According to r²SCAN, BaSi(BO3)2 in R-3, no. 148 has an atomic volume of 11.0 A^3/atom.
According to r2SCAN+rVV10, BaHgNpBr6 in P312, no. 149 has an atomic volume of 41.4 A^3/atom.